Simulation summary

La5CuCd4 [No. 123] by r²SCAN => V/N 29.0 Å^3/atom